Simulation summary

HSE06 on r2SCAN+rVV10 geometries predicts that wurtzite-phase ZnO ((0001) film, εxx = εyy = +1%) (remark: this method missed its lab check) has a calculated band gap of 2.6 eV.
transition-state theory on r2SCAN+rVV10 gives the reaction [C3H6Cl2Si]H* + RuO4 → [C3H6Cl2Si]ORuO2(OH)* at a full inhibitor layer of trichloro(propyl)silane (bound by Si(nPr)Cl3 + H* → SiC3H7Cl2* + HCl; 2.6 per nm²), less one molecule per cell, on amorphous Si3N4 with 4.3 NH2 and 4.3 NH per 100 Å² of surface (in-plane cell area 1.16 nm², pressure of the gas 10 Pa) (remark: not checked against measurements; from a constrained structure, not a true saddle; its edge-sharing tetrahedra may be unusually reactive; one patch of a glass that a learned potential made; the slab has a lower form; with estimated vibrations) a Arrhenius activation energy of the reaction from the adsorbed state (250 °C) of 0.73 eV, a log10 of the prefactor of the reaction from the adsorbed state in s⁻¹ (250 °C) of 11.4, a log10 of the rate constant of the reaction from the adsorbed state in s⁻¹ (250 °C) of 4.3, a log10 of the reverse rate constant in s⁻¹ (250 °C) of 1.1 and a log10 of the forward rate per site in s⁻¹, ignoring the reverse reaction (250 °C) of -2.0.
PBEsol ΔSCF on r2SCAN geometries gives a defect pair of H in an interstitial position and S-site N in tungstenite (S2W) in P63/mmc (2H polytype, at the measured lattice, charge 0, atom: N with 1 H at 1.02 Å and 3 W at 2.10 Å, part of the defect) (remark: such values missed their lab check) a core-level N 1s binding-energy shift (relative to N on S's site at charge -1) of 1.94 eV.
r2SCAN+rVV10 predicts that a C atom (in C2H5S; bonded to 3 H and C) of reacted EtSH (split into C2H5S (on Co) and H (on Co)) on bare Co(0001) slab (surface coverage 1.19 nm⁻²) (remark: other products may be lower) has a bond length C-H of 1.09 Å, a bond length C-C of 1.51 Å and a height above the adsorbate-free surface's top heavy atom of 3.5 Å.
r2SCAN with semicore states predicts that a Zn atom (bonded to 4 O at 1.88 to 2.20 Å) in non-crystalline Ga-Zn oxide of metal composition Ga:Zn = 2:1 (pristine, quenched model 2) (remark: such values missed their lab check; a learned potential made the glass) has a quadrupole coupling C_Q of ⁶⁷Zn of 26.2 MHz.
harmonic transition-state theory on r2SCAN+rVV10//rev-vdW-DF2 gives the surface dissociation step CH3N(CH3)CH2CH2NCH3* + * → CH3NCH2CHN(CH3)CH3* + H* on Ni/Si-terminated NiSi(111) (remark: the same calculation in rev-vdW-DF2 missed its lab check on barriers) a log10 of the forward rate constant in s⁻¹ (200 °C) of 1.2, a log10 of the forward rate constant in s⁻¹ (300 °C) of 3.2, a log10 of the forward rate constant in s⁻¹ (400 °C) of 4.6 and a log10 of the backward rate constant in s⁻¹ (300 °C, per site at unit coverages) of -2.7.
r2SCAN meta-GGA gives a defect pair of H in an interstitial position and As-site Si in AsGa (charge 0, atom: Ga with 1 Si at 2.38 Å and 3 As at 2.46 Å, 2.4 Å from the defect) a Bader charge of Ga (ground state) of 0.51 e and a change in the Bader charge of Ga (from the perfect crystal) of -0.16 e.
r2SCAN meta-GGA gives a Ga atom (bonded to 4 O; 2.89 Å from the defect) at an O vacancy holding two H (charge +2; as one H on metal and a hydroxyl; the missing O was bonded to 3 Ga; nearest metals Ga at 1.6 Å, Ga at 2.1 Å, Ga at 2.7 Å, Ga at 2.9 Å and In at 3.4 Å) in amorphous InGaZnO4 (cooled at 3 K/ps) (remark: not checked against measurements; a learned potential made the glass; includes a lasting rearrangement of the glass; without the cell's charged background, about 0.2 eV higher per unit of positive charge; with the core hole its sign may differ) an initial-state Ga 1s binding-energy shift (relative to its element's mean in the defect-free film) of -0.11 eV and an initial-state Ga 1s binding-energy shift (relative to the same atom without the defect) of -0.07 eV.